DFT results

Y₃Co₃Ga₈ (Immm, No. 71) | DFT-r2SCAN | magnetic moment per atom 0.00 Bohr magnetons per atom
NaTl₂RuF₆ (Fm3̄m, No. 225) | r²SCAN shifted to the HSE06 gap | long-wavelength limit of the optical refractive index n∞ 1.75 | high-frequency relative permittivity 3.05 | real part of the complex refractive index at 589 nm 1.77 | photon energy hν at the 1 per micron onset of direct absorption 4.07 eV | theoretical excess of the optical onset over the energy gap 1.38 eV | photon energy hν at the 10 per micron onset of direct absorption 6.68 eV
Ni₄InSi (Pmc2₁, No. 26) | DFT-r2SCAN | average QTAIM atomic volume of Ni 11.9 Å3 | average QTAIM atomic volume of In 14.7 Å3 | average QTAIM atomic volume of Si 11.0 Å3
Rb2PbI2F2 (I4/mmm) | DFT-HSE06 | theoretical Eg 3.88 eV